Relaxed structures from a DFT study of W on Hf's site next to a vacancy of Hf in HfO2 (P21/c)

They can include metastable forms and reference structures, such as a clean host or a free molecule. Learned potentials proposed many of the starting structures, and made any amorphous part.

A periodic cell (Hf46O96W, charge -1, net moment 1 μB), relaxed in HSE06:
143
Lattice="-4.2489 10.3633 -5.2169 4.2489 10.3633 5.2169 11.0918 -5.1816 -5.2374" pbc="T T T"
Hf 7.706 5.413 -8.959
O 6.096 6.503 -8.041
O 6.648 3.853 -7.733
O 6.447 8.877 -7.724
O 3.382 6.063 -7.053
O 8.453 6.088 -7.075
O 8.487 0.88 -7.047
Hf 5.083 4.95 -6.765
Hf 5.134 10.192 -6.778
Hf 7.327 2.383 -6.32
Hf 2.216 7.57 -6.31
Hf 7.268 7.573 -6.347
O 3.889 3.484 -6.004
O 9.008 3.499 -6.026
O -1.207 8.65 -6.027
O 3.886 8.692 -5.986
O 8.945 8.736 -6.021
O 8.969 -1.667 -5.929
O 10.863 1.372 -5.459
O 0.651 6.439 -5.357
O 5.738 6.442 -5.365
O 10.838 6.446 -5.362
O 0.674 11.593 -5.364
O 10.882 11.608 -5.356
O 10.81 -3.929 -5.329
O 5.746 1.265 -5.346
O 5.758 11.623 -5.294
O 6.217 3.925 -5.116
O 1.107 9.101 -5.105
O 6.224 9.118 -5.102
O 8.115 11.978 -4.581
O 8.055 6.888 -4.451
O 8.08 1.685 -4.45
O 2.955 6.886 -4.424
O -2.165 12.046 -4.45
O 2.964 12.057 -4.417
Hf -0.478 8.002 -4.164
Hf 9.747 8.005 -4.16
Hf 9.768 13.145 -4.19
W 9.777 -2.294 -4.146
Hf 9.848 2.728 -4.129
Hf 4.651 2.823 -4.138
Hf 4.655 7.994 -4.142
Hf -0.466 13.174 -4.149
Hf 4.684 13.155 -4.147
Hf 6.864 0.228 -3.723
Hf 1.765 5.397 -3.699
Hf 6.9 5.386 -3.707
Hf 11.982 5.426 -3.727
Hf 1.768 10.584 -3.704
Hf 6.873 10.595 -3.711
Hf 11.985 10.569 -3.713
Hf 6.911 15.762 -3.717
O 8.597 -0.925 -3.453
O 3.477 4.322 -3.401
O 8.595 4.278 -3.415
O -1.66 9.488 -3.412
O 8.568 9.468 -3.388
O 8.559 14.597 -3.402
O 3.516 14.669 -3.426
O 3.426 9.413 -3.321
O 5.3 1.332 -2.756
O 0.194 6.522 -2.784
O 5.333 16.873 -2.752
O 5.313 6.511 -2.723
O 10.408 6.551 -2.745
O 0.211 11.693 -2.731
O 5.288 11.673 -2.697
O 10.425 11.695 -2.747
O 10.255 1.454 -2.585
O 5.781 -1.338 -2.511
O 5.786 3.843 -2.504
O 0.688 3.893 -2.481
O 10.926 3.941 -2.533
O 0.634 9.032 -2.52
O 5.766 9.03 -2.473
O 10.9 9.045 -2.504
O 0.811 14.207 -2.465
O 5.818 14.2 -2.516
O 12.96 1.111 -2.04
O 7.65 11.293 -1.86
O 7.591 0.837 -1.841
O 2.498 0.862 -1.814
O 2.473 6.066 -1.754
O 7.626 6.065 -1.821
O 12.732 6.113 -1.836
O 2.492 11.184 -1.771
O 2.56 16.429 -1.821
Hf 9.335 4.96 -1.552
Hf -0.863 15.253 -1.632
Hf 4.22 -0.21 -1.535
Hf -0.865 4.993 -1.46
Hf 4.206 4.972 -1.508
Hf 4.183 10.083 -1.463
Hf -0.937 10.167 -1.527
Hf 9.33 10.154 -1.538
Hf 4.249 15.332 -1.542
Hf 11.556 2.409 -1.212
Hf 1.217 7.59 -1.193
Hf 1.309 2.403 -1.058
Hf 6.455 2.366 -1.105
Hf 6.425 7.548 -1.079
Hf 11.547 7.573 -1.097
Hf 1.353 12.736 -1.078
Hf 6.428 12.73 -1.088
Hf 1.336 17.89 -1.077
O 3.059 3.439 -0.835
O 8.164 3.459 -0.803
O 13.253 3.547 -0.806
O 8.135 8.664 -0.799
O 3.079 13.825 -0.798
O 2.966 8.516 -0.637
O 4.839 6.441 -0.08
O 10.04 6.445 -0.122
O 4.87 11.602 -0.103
O 0.082 3.762 0.072
O 5.378 3.919 0.093
O 10.488 3.92 0.076
O 0.279 9.115 0.104
O 5.327 9.09 0.146
O 10.45 9.109 0.104
O 0.234 14.263 0.108
O 5.369 14.287 0.119
O 0.247 19.459 0.11
O 7.201 6.88 0.777
O 12.409 6.899 0.795
O 2.063 12.13 0.81
O 7.192 12.068 0.785
O 2.094 17.233 0.788
Hf 8.898 7.988 1.08
Hf 3.788 13.192 1.103
Hf 3.781 7.996 1.23
Hf 6.036 5.37 1.514
Hf 6.007 10.593 1.533
O 2.78 4.262 1.818
O 7.713 9.479 1.8
O 2.681 9.64 1.763
O 2.604 14.654 1.863
O 1.923 7.186 2.081
O 4.521 6.502 2.511
O 4.459 11.738 2.514
O 4.906 9.021 2.739
Hf 3.339 10.19 3.705

A periodic cell (Hf46O96W), relaxed in HSE06:
143
Lattice="-4.2489 10.3633 -5.2169 4.2489 10.3633 5.2169 11.0918 -5.1816 -5.2374" pbc="T T T"
W 7.885 5.447 -8.854
O 6.134 6.511 -8.008
O 6.647 3.918 -7.743
O 6.638 9.027 -7.726
O 8.295 5.928 -7.159
O 8.645 1.052 -7.004
O 9.062 2.452 -6.988
O 3.349 6.081 -7.043
O 8.48 11.231 -7.025
Hf 5.047 5.02 -6.773
Hf 5.08 10.149 -6.745
Hf 7.113 2.439 -6.316
Hf 2.167 7.59 -6.307
Hf 7.289 7.57 -6.317
O 9.036 8.592 -6.082
O 9.021 -1.669 -6.028
O 3.933 3.465 -6.022
O -1.18 8.621 -6.028
O 3.905 8.66 -6.036
O 5.734 6.438 -5.351
O 0.603 11.622 -5.356
O 10.921 -3.934 -5.291
O 5.706 1.238 -5.343
O 10.85 1.2 -5.312
O 0.609 6.464 -5.308
O 5.752 11.612 -5.333
O 10.846 11.668 -5.342
O 10.936 6.551 -5.211
O 1.099 9.116 -5.161
O 6.236 3.928 -5.132
O 6.227 9.097 -5.12
O 8.053 1.812 -4.526
O 8.042 6.896 -4.458
O 2.945 12.05 -4.456
O 2.946 6.9 -4.443
O 8.065 12.095 -4.407
O -2.219 12.047 -4.32
Hf 9.794 7.93 -4.184
Hf 9.759 -2.369 -4.149
Hf 4.625 2.814 -4.111
Hf 9.847 2.756 -4.059
Hf -0.445 7.962 -4.088
Hf 4.646 8.002 -4.132
Hf -0.374 13.194 -4.095
Hf 4.623 13.157 -4.134
Hf 9.773 13.219 -4.143
Hf 11.942 5.389 -3.761
Hf 11.975 10.563 -3.772
Hf 6.894 0.248 -3.731
Hf 12.028 0.211 -3.709
Hf 1.771 5.422 -3.697
Hf 6.886 5.4 -3.698
O -1.839 9.544 -3.68
Hf 6.885 10.578 -3.695
Hf 6.842 15.769 -3.7
Hf 1.698 10.55 -3.649
O 8.613 4.298 -3.489
O 8.606 -0.836 -3.441
O 3.47 4.315 -3.403
O 3.503 9.498 -3.414
O 8.612 9.506 -3.439
O 3.468 14.67 -3.398
O 8.555 14.678 -3.413
O 0.315 11.815 -2.788
O 5.32 1.338 -2.742
O 10.443 1.341 -2.709
O 0.18 6.431 -2.722
O 5.302 6.521 -2.729
O 10.399 6.515 -2.691
O 0.756 8.914 -2.652
O 5.324 11.708 -2.721
O 10.477 11.719 -2.712
O 5.29 16.901 -2.715
O 5.812 -1.31 -2.537
O 0.708 3.81 -2.493
O 10.886 3.845 -2.453
O 5.776 3.856 -2.505
O 5.809 9.031 -2.498
O 10.942 9.057 -2.514
O 5.778 14.226 -2.484
O 0.681 14.27 -2.485
O 7.651 0.918 -1.874
O 2.504 0.854 -1.784
O 2.484 6.07 -1.802
O 7.617 6.051 -1.835
O 12.74 6.085 -1.841
O 2.537 11.233 -1.815
O 7.629 11.242 -1.809
O 2.503 16.444 -1.812
Hf 9.316 10.113 -1.553
Hf 4.233 -0.225 -1.532
Hf -0.762 4.907 -1.497
Hf 4.186 4.981 -1.516
Hf 9.333 4.97 -1.526
Hf 4.216 10.145 -1.527
Hf -0.885 15.342 -1.518
Hf 4.202 15.324 -1.51
Hf 1.343 2.359 -1.102
Hf 6.439 2.368 -1.088
Hf 11.568 2.379 -1.059
Hf 6.427 7.55 -1.09
Hf 11.557 7.559 -1.104
Hf 1.245 7.65 -1.102
Hf 1.284 12.667 -1.097
Hf 6.44 12.749 -1.089
Hf 1.348 17.938 -1.079
O 3.045 3.434 -0.782
O 8.15 3.472 -0.813
O 13.285 3.477 -0.795
O 8.159 8.631 -0.82
O 3.016 8.659 -0.794
O 3.012 13.851 -0.778
O 4.875 6.435 -0.114
O 9.984 6.437 -0.112
O 4.897 11.624 -0.113
O 0.284 3.888 0.117
O 5.368 3.931 0.119
O 10.453 3.923 0.124
O 5.347 9.101 0.12
O 10.473 9.115 0.087
O 5.353 14.304 0.111
O 0.23 14.352 0.096
O 0.21 8.968 0.22
O 0.228 19.573 0.204
O 2.084 6.876 0.806
O 7.194 6.902 0.787
O 12.297 6.906 0.777
O 2.16 11.997 0.775
O 7.178 12.097 0.821
O 2.071 17.24 0.801
Hf 3.753 7.995 1.089
Hf 8.905 7.998 1.075
Hf 3.762 13.163 1.064
Hf 6.008 5.416 1.531
Hf 5.998 10.571 1.526
O 2.617 4.288 1.817
O 2.596 9.478 1.833
O 7.722 9.495 1.793
O 2.586 14.665 1.867
O 4.438 6.535 2.504
O 4.445 11.699 2.514
O 4.917 9.048 2.756
Hf 3.346 10.172 3.699

A periodic cell (Hf46O96W, charge -2), relaxed in HSE06:
143
Lattice="-4.2489 10.3633 -5.2169 4.2489 10.3633 5.2169 11.0918 -5.1816 -5.2374" pbc="T T T"
W 7.897 5.43 -8.84
O 6.134 6.488 -8.01
O 6.695 3.906 -7.766
O 6.639 9.014 -7.735
O 8.326 5.988 -7.189
O 8.437 0.78 -7.015
O 3.367 6.05 -7.037
O 8.479 11.24 -7.046
Hf 5.093 4.966 -6.771
Hf 5.086 10.168 -6.78
Hf 7.381 2.403 -6.303
Hf 2.194 7.567 -6.322
Hf 7.281 7.578 -6.319
O 9.05 -1.776 -6.054
O 9.049 3.32 -6.061
O 3.922 8.637 -6.054
O 9.024 8.602 -6.073
O 3.91 3.465 -6.028
O -1.174 8.621 -6.043
O 10.859 1.216 -5.363
O 5.732 6.441 -5.366
O 0.597 11.621 -5.352
O 5.737 11.622 -5.355
O 10.855 11.661 -5.358
O 10.929 -3.952 -5.289
O 5.713 1.242 -5.335
O 0.615 6.457 -5.319
O 10.938 6.544 -5.199
O 1.116 9.123 -5.182
O 6.216 3.931 -5.127
O 6.224 9.109 -5.132
O 8.034 6.898 -4.458
O 8.021 1.713 -4.399
O 2.935 6.904 -4.438
O 2.933 12.068 -4.438
O 8.05 12.093 -4.439
Hf 9.764 2.867 -4.255
O -2.208 12.027 -4.349
Hf 9.761 -2.389 -4.154
Hf 9.8 7.933 -4.173
Hf 4.664 2.799 -4.149
Hf -0.408 7.97 -4.132
Hf 4.643 8.002 -4.146
Hf -0.396 13.2 -4.096
Hf 4.628 13.153 -4.141
Hf 9.78 13.192 -4.146
Hf 6.866 0.217 -3.73
Hf 11.991 0.236 -3.734
Hf 1.758 5.408 -3.683
Hf 6.875 5.396 -3.712
Hf 11.965 5.377 -3.749
O -1.833 9.515 -3.662
Hf 1.697 10.558 -3.651
Hf 6.896 10.583 -3.712
Hf 11.981 10.582 -3.714
Hf 6.856 15.751 -3.695
O 8.592 -0.873 -3.448
O 3.467 4.304 -3.415
O 8.578 4.32 -3.419
O 3.508 9.51 -3.435
O 8.601 9.506 -3.445
O 8.564 14.649 -3.407
O 3.473 14.681 -3.412
O 10.43 1.339 -2.754
O 10.42 11.716 -2.754
O 0.313 11.825 -2.786
O 5.304 1.329 -2.734
O 0.142 6.466 -2.732
O 5.295 6.517 -2.743
O 10.394 6.504 -2.684
O 0.771 8.919 -2.677
O 5.32 11.7 -2.734
O 5.301 16.88 -2.719
O 5.791 -1.344 -2.539
O 0.68 3.833 -2.498
O 5.77 3.844 -2.502
O 10.888 3.876 -2.465
O 5.806 9.024 -2.509
O 10.907 9.009 -2.529
O 5.773 14.21 -2.493
O 0.676 14.275 -2.485
O 2.502 0.871 -1.79
O 7.604 0.855 -1.822
O 2.484 6.067 -1.821
O 7.605 6.058 -1.823
O 12.743 6.055 -1.829
O 2.527 11.214 -1.807
O 7.624 11.238 -1.82
O 2.502 16.432 -1.799
Hf 9.351 10.152 -1.558
Hf 4.231 -0.217 -1.543
Hf -0.899 4.957 -1.525
Hf 4.184 4.974 -1.533
Hf 9.331 4.959 -1.532
Hf 4.22 10.141 -1.538
Hf -0.894 15.337 -1.516
Hf 4.203 15.314 -1.517
Hf 1.313 2.385 -1.106
Hf 6.436 2.357 -1.088
Hf 11.545 2.384 -1.117
Hf 11.549 7.537 -1.11
Hf 6.44 7.558 -1.098
Hf 1.247 7.657 -1.11
Hf 1.275 12.667 -1.084
Hf 6.445 12.738 -1.093
Hf 1.342 17.937 -1.071
O 3.03 3.445 -0.784
O 8.14 3.46 -0.808
O 13.283 3.464 -0.818
O 3.058 8.629 -0.824
O 8.164 8.647 -0.821
O 3.03 13.821 -0.813
O 4.89 6.427 -0.127
O 9.976 6.43 -0.104
O 4.899 11.614 -0.121
O 0.252 3.898 0.116
O 5.356 3.927 0.12
O 10.452 3.917 0.118
O 5.358 9.103 0.117
O 10.48 9.096 0.077
O 0.223 14.34 0.1
O 5.355 14.301 0.102
O 0.233 19.548 0.177
O 0.402 8.977 0.257
O 2.118 6.845 0.78
O 7.188 6.911 0.798
O 12.289 6.883 0.784
O 2.168 12.004 0.777
O 7.181 12.091 0.807
O 2.065 17.291 0.836
Hf 3.764 7.986 1.073
Hf 8.907 7.99 1.064
Hf 3.775 13.162 1.06
Hf 6.004 5.412 1.528
Hf 6.005 10.576 1.525
O 2.596 4.278 1.823
O 2.648 9.488 1.825
O 7.728 9.502 1.785
O 2.608 14.664 1.789
O 4.444 6.535 2.495
O 4.449 11.704 2.512
O 4.944 9.042 2.755
Hf 3.357 10.153 3.705

A periodic cell (Hf46O96W, charge -2), relaxed in HSE06:
143
Lattice="-4.2489 10.3633 -5.2169 4.2489 10.3633 5.2169 11.0918 -5.1816 -5.2374" pbc="T T T"
O 6.071 6.626 -7.78
O 6.529 3.72 -7.671
O 6.7 9.079 -7.725
O 8.495 0.904 -7.063
O 3.334 6.035 -7.022
O 8.483 11.245 -7.03
Hf 5.145 4.987 -6.807
O 8.675 6.03 -6.795
Hf 5.084 10.137 -6.775
Hf 7.238 2.345 -6.362
Hf 2.199 7.543 -6.311
Hf 7.25 7.575 -6.325
O 9.049 3.518 -6.109
O 9.026 8.618 -6.077
O 8.973 -1.663 -6.02
O 3.909 3.477 -6.02
O -1.192 8.647 -5.999
O 3.907 8.642 -6.019
O 10.689 -3.795 -5.498
O 5.735 1.255 -5.36
O 10.839 1.284 -5.357
O 10.858 6.361 -5.418
O 0.618 6.436 -5.326
O 5.726 6.422 -5.276
O 0.626 11.615 -5.33
O 5.736 11.607 -5.343
O 10.867 11.568 -5.34
O 6.245 3.924 -5.106
O 1.11 9.104 -5.092
O 6.227 9.088 -5.138
O 8.061 1.737 -4.457
O 2.92 6.908 -4.404
O 8.016 6.924 -4.414
O 2.931 12.08 -4.429
O 8.061 12.088 -4.428
O -2.207 12.225 -4.396
Hf 4.655 2.825 -4.152
Hf 9.749 7.971 -4.169
Hf -0.539 13.142 -4.154
Hf 9.816 13.241 -4.156
Hf 9.844 -2.475 -4.13
Hf 9.778 2.796 -4.134
Hf -0.439 7.967 -4.139
Hf 4.648 7.978 -4.135
Hf 4.646 13.17 -4.147
Hf 6.907 0.208 -3.707
Hf 11.99 0.224 -3.715
Hf 1.756 5.378 -3.678
Hf 6.86 5.399 -3.698
Hf 11.983 5.392 -3.728
Hf 1.749 10.579 -3.687
Hf 6.888 10.594 -3.723
Hf 11.985 10.571 -3.724
Hf 6.87 15.767 -3.703
O 8.589 4.311 -3.45
O 8.607 -0.885 -3.419
O 3.487 4.327 -3.419
O 3.475 9.495 -3.421
O 8.589 9.476 -3.442
O 3.467 14.67 -3.421
O 8.564 14.694 -3.433
O -1.484 9.557 -3.268
O 10.396 6.503 -2.778
O 10.415 11.633 -2.755
O 5.32 1.338 -2.738
O 10.411 1.349 -2.742
O 0.203 6.531 -2.722
O 5.3 6.526 -2.701
O 0.147 11.639 -2.692
O 5.318 11.699 -2.748
O 5.285 16.884 -2.732
O 5.796 -1.335 -2.498
O 0.661 3.843 -2.487
O 10.891 3.841 -2.535
O 5.787 3.853 -2.507
O 5.79 9.029 -2.522
O 10.895 9.01 -2.518
O 0.671 14.193 -2.487
O 5.771 14.209 -2.506
O 0.708 9.057 -2.447
O 2.513 0.862 -1.822
O 7.624 0.878 -1.825
O 7.612 6.043 -1.809
O 2.499 6.055 -1.793
O 12.691 6.057 -1.849
O 7.618 11.227 -1.828
O 2.526 11.259 -1.833
O 2.489 16.402 -1.796
W -1.055 10.114 -1.617
Hf 9.336 10.133 -1.551
Hf 4.215 -0.214 -1.529
Hf -0.9 4.946 -1.506
Hf 4.225 4.965 -1.511
Hf 9.335 4.969 -1.549
Hf 4.235 10.157 -1.545
Hf -0.89 15.327 -1.526
Hf 4.195 15.325 -1.528
Hf 6.427 2.383 -1.092
Hf 11.565 2.383 -1.083
Hf 1.33 7.571 -1.086
Hf 6.433 7.555 -1.088
Hf 11.576 7.559 -1.097
Hf 1.31 12.716 -1.095
Hf 6.463 12.755 -1.099
Hf 1.291 17.975 -1.068
Hf 1.327 2.315 -0.985
O 3.07 3.469 -0.842
O 8.158 3.454 -0.83
O 13.172 3.541 -0.8
O 8.151 8.634 -0.821
O 3.05 8.663 -0.807
O 3.041 13.816 -0.801
O 4.86 6.449 -0.101
O 9.981 6.442 -0.14
O 4.887 11.628 -0.142
O 0.162 9.134 0.049
O 0.153 19.364 -0.042
O 5.378 3.94 0.095
O 10.441 3.931 0.098
O 0.232 3.965 0.122
O 5.364 9.116 0.08
O 10.45 9.118 0.103
O 0.236 14.247 0.117
O 5.354 14.286 0.115
O 7.176 6.898 0.797
O 12.282 6.916 0.801
O 2.041 6.958 0.814
O 2.057 12.081 0.794
O 7.199 12.086 0.784
O 2.067 17.306 0.832
Hf 3.79 8.008 1.086
Hf 8.9 7.987 1.075
Hf 3.795 13.161 1.093
Hf 5.988 5.393 1.534
Hf 6.009 10.587 1.509
O 2.654 4.401 1.774
O 2.597 9.49 1.805
O 7.735 9.487 1.8
O 2.612 14.668 1.805
O 4.452 11.669 2.442
O 4.432 6.536 2.506
O 4.945 9.041 2.661
Hf 3.375 10.168 3.725
